MnPt2 [C2/m] by optPBE-vdW -> E_form -0.4 eV/atom